{"compound": "SrTe2", "space_group": "Pa-3", "system": "(001) surface, 11.9 Å film", "method": "PBE", "E_vac − E_VBM [eV]": 4.90}
{"compound": "A-type Y2O3", "space_group": "P-3m1", "system": "(0001) surface, 17.7 Å film", "method": "r²SCAN", "E_vac − E_VBM [eV]": 6.60}
{"compound": "rhombohedral TlBiSeTe", "space_group": "#160", "system": "(11-20) slab, 8.7 Å film", "method": "PBEsol", "E_vac − E_VBM [eV]": 4.56}
{"compound": "wurtzite CdTe", "space_group": "P63mc", "system": "(10-10) surface, 4.0 Å film", "method": "revPBE", "E_vac − E_VBM [eV]": 5.36, "experiment": "CdTe (F-43m): ionisation energy = 5.8 eV"}
{"compound": "yttrium orthoaluminate", "system": "(11-20)-oriented film, about 11 Å thick (on the ordered crystal's own axes)", "method": "LDA", "E_vac − E_VBM [eV]": 6.72}
{"compound": "gray antimony (Sb)", "system": "(0001) slab, 3.7 Å film", "method": "PBEsol", "E_vac − E_VBM [eV]": 5.12}
{"compound": "zinc-blende magnesium selenide", "system": "(110) slab, 10.5 Å film", "method": "rSCAN", "E_vac − E_VBM [eV]": 6.43}
{"compound": "monoclinic Ge2BiSbTe5", "space_group": "#8", "system": "(010) slab, 9.3 Å film", "method": "HSE06", "remark": "doubtful: the k-mesh, or the interpolation on it, may be too coarse", "E_vac − E_VBM [eV]": 5.02}
{"compound": "monoclinic tantalum pentoxide", "space_group": "#12", "system": "(001) slab, 6.9 Å film", "method": "LDA", "E_vac − E_VBM [eV]": 6.73}
{"compound": "rhombohedral gallium nitride", "space_group": "#166", "system": "(11-20) slab, 6.3 Å film", "method": "LDA", "E_vac − E_VBM [eV]": 4.55, "experiment": "GaN (P63mc): ionisation energy = 7.5 eV (p-type; sum of electron affinity and band gap)"}
{"compound": "InGaSb2", "space_group": "P3m1", "system": "(11-20) surface, 4.5 Å film", "method": "PBE", "E_vac − E_VBM [eV]": 4.85}
{"compound": "3R-molybdenum ditelluride", "space_group": "#160", "system": "two-dimensional crystal, 3 layers", "method": "LDA", "remark": "doubtful", "E_vac − E_VBM [eV]": 4.97, "experiment": "MoTe2 (P63/mmc): ionisation energy = 4.9 eV ((0001) face, photoemission)"}
{"compound": "CaMg2Sb2", "space_group": "P-3m1", "system": "(0001) surface, 7.5 Å film", "method": "PBE", "E_vac − E_VBM [eV]": 3.74}
{"compound": "hexagonal Be2YN2Br", "space_group": "#187", "system": "(11-20) slab, 9.4 Å film", "method": "PBEsol", "remark": "doubtful: the cells may differ in a second way, such as a distortion that only some of them made, so their differences needn't come from the stated change", "E_vac − E_VBM [eV]": 3.75}
{"compound": "rhombohedral GaAl4Sb5 (gallium aluminum antimonide)", "space_group": "#160", "system": "(11-20) slab, 4.4 Å film", "method": "LDA", "E_vac − E_VBM [eV]": 5.10}
{"compound": "orthorhombic SnSi3 (tin silicide)", "space_group": "#42", "system": "(010) slab, 14.5 Å film, hydrogen-capped", "method": "r²SCAN", "E_vac − E_VBM [eV]": 4.48}
{"compound": "orthorhombic WTiO4 (tungsten titanium oxide)", "space_group": "#44", "system": "(100) slab, 6.0 Å film", "method": "PBE", "E_vac − E_VBM [eV]": 4.14}
{"compound": "ilmenite-type zinc metastannate", "space_group": "#148", "system": "(0001) slab, 9.5 Å film", "method": "PBE0@PBE", "E_vac − E_VBM [eV]": 8.70}
{"compound": "AlBP2", "space_group": "C2/m", "system": "(100) surface, 5.9 Å film", "method": "r²SCAN", "E_vac − E_VBM [eV]": 5.03}
{"compound": "orthorhombic hafnium oxide", "space_group": "#29", "system": "(100) slab, 10.4 Å film", "method": "PBEsol", "remark": "doubtful: the cells may differ in a second way, such as a distortion that only some of them made, so their differences needn't come from the stated change", "E_vac − E_VBM [eV]": 7.18}
{"compound": "half-Heusler ScPdSb", "system": "(110) slab, 8.9 Å film", "method": "r²SCAN", "E_vac − E_VBM [eV]": 3.87}
{"compound": "TaIrTe4", "system": "Nb substituting for Ta in a sheet, 25% Nb", "method": "r²SCAN", "E_vac − E_VBM [eV]": 4.58}
{"compound": "monoclinic CoC2N2S2", "space_group": "#12", "system": "two-dimensional crystal, 2 layers", "method": "r2SCAN+rVV10", "E_vac − E_VBM [eV]": 5.13}
{"compound": "anatase TiO2", "space_group": "I41/amd", "system": "(100) surface, 7.6 Å film", "method": "optB88-vdW", "E_vac − E_VBM [eV]": 7.50, "experiment": "TiO2 (anatase, I41/amd): ionisation energy = 7.3 eV (valence band maximum relative to vacuum)"}